Simulation summary

At the r2SCAN level, YbAl2S4 [Cccm] shows a rms displacement along one axis at 0 K (Yb) of 0.041 Å, a rms displacement along one axis at 0 K (Al) of 0.052 Å and a rms displacement along one axis at 0 K (S) of 0.053 Å.
At the r2SCAN level, ZrTi3N [Pm-3m] shows a rms displacement along one axis at 0 K (Zr) of 0.036 Å, a rms displacement along one axis at 0 K (Ti) of 0.044 Å and a rms displacement along one axis at 0 K (N) of 0.053 Å.
At the r2SCAN+rVV10 level, K2NiAs2 [Cmcm] shows a rms displacement along one axis at 0 K (K) of 0.066 Å, a rms displacement along one axis at 0 K (Ni) of 0.051 Å and a rms displacement along one axis at 0 K (As) of 0.048 Å.
According to r2SCAN, BaZnSn [P63/mmc] has a rms displacement along one axis at 0 K (Ba) of 0.042 Å, a rms displacement along one axis at 0 K (Zn) of 0.050 Å and a rms displacement along one axis at 0 K (Sn) of 0.041 Å.
At the r2SCAN+U level, NiMnF6 [R-3] shows a rms displacement along one axis at 0 K (Ni) of 0.040 Å, a rms displacement along one axis at 0 K (Mn) of 0.036 Å and a rms displacement along one axis at 0 K (F) of 0.061 Å.
According to r2SCAN, Zr2Pd2InSb [I-42d] has a rms displacement along one axis at 0 K (Zr) of 0.035 Å, a rms displacement along one axis at 0 K (Pd) of 0.035 Å, a rms displacement along one axis at 0 K (In) of 0.035 Å and a rms displacement along one axis at 0 K (Sb) of 0.034 Å.
According to r2SCAN, ZnBeS2 [Pmn21] has a rms displacement along one axis at 0 K (Zn) of 0.046 Å, a rms displacement along one axis at 0 K (Be) of 0.068 Å and a rms displacement along one axis at 0 K (S) of 0.047 Å.
At the r2SCAN level, SrGe2P2 [P42mc] shows a rms displacement along one axis at 0 K (Sr) of 0.050 Å, a rms displacement along one axis at 0 K (Ge) of 0.041 Å and a rms displacement along one axis at 0 K (P) of 0.054 Å.
At the r2SCAN level, Sr2InReO6 [P21/c] shows a rms displacement along one axis at 0 K (Sr) of 0.041 Å, a rms displacement along one axis at 0 K (In) of 0.031 Å, a rms displacement along one axis at 0 K (Re) of 0.026 Å and a rms displacement along one axis at 0 K (O) of 0.060 Å.
At the r2SCAN+rVV10 level, Ca4Bi2Te [I-42d] shows a rms displacement along one axis at 0 K (Ca) of 0.056 Å, a rms displacement along one axis at 0 K (Bi) of 0.035 Å and a rms displacement along one axis at 0 K (Te) of 0.042 Å.
At the r2SCAN level, Rb2KHoF6 [P21/c] shows a rms displacement along one axis at 0 K (Rb) of 0.057 Å, a rms displacement along one axis at 0 K (K) of 0.058 Å, a rms displacement along one axis at 0 K (Ho) of 0.037 Å and a rms displacement along one axis at 0 K (F) of 0.080 Å.
At the r2SCAN level, Na2Cu2ZrS4 [C2/m] shows a rms displacement along one axis at 0 K (Na) of 0.077 Å, a rms displacement along one axis at 0 K (Cu) of 0.052 Å, a rms displacement along one axis at 0 K (Zr) of 0.040 Å and a rms displacement along one axis at 0 K (S) of 0.051 Å.